Simulation summary

[r2SCAN] 4H-carborundum, O_{C}, 4H polytype, charge +1, Cs symmetry, atom: the defect's O, with 3 Si as neighbours: largest principal self-force constant with all other atoms frozen = 13.2 eV/Å², intermediate principal value of the onsite force-constant tensor Φ_ii (all other atoms clamped) = 13.0 eV/Å², on-site IFC (softest axis, other atoms fixed) = 6.17 eV/Å²
[r2SCAN] wurtzite ZnO (P63mc), N on O's site next to Sn on Zn's site, charge +1, Cs symmetry, atom: the defect's N, with 3 Zn and 1 Sn as neighbours: largest principal self-force constant with all other atoms frozen = 24.4 eV/Å², intermediate principal value of the onsite force-constant tensor Φ_ii (all other atoms clamped) = 15.2 eV/Å², on-site IFC (softest axis, other atoms fixed) = 14.6 eV/Å²
[r2SCAN] wurtzite GaN (P63mc), interstitial F next to interstitial F, charge -2, Cs symmetry, atom: one of the defect's two F, with 3 Ga as neighbours: largest principal self-force constant with all other atoms frozen = 17.7 eV/Å², intermediate principal value of the onsite force-constant tensor Φ_ii (all other atoms clamped) = 9.46 eV/Å², on-site IFC (softest axis, other atoms fixed) = 6.70 eV/Å²